First-principles data

formula; space group; theory; magnetization M [Bohr magnetons per atom]
SrMgIr2O6; P-31m; r²SCAN; 0.0